compound	case	functional	remark	bond length Al-F [Å]	shortest bond length Al-O [Å]	longest bond length Al-O [Å]
non-crystalline Al2O3 carrying 7.2 fluorine atoms per nm² of surface	surface Al atom (bonded to F and 3 O; 1.6 Å below the adsorbate-free surface's top heavy atom) beside intact adsorbed EtSH, surface concentration Γ = 0.90 nm⁻²	r2SCAN+rVV10	one small patch, and a learned potential made the glass; the surface is metastable, as it has a lower form; a bond of the surface opens	1.65	1.77	1.86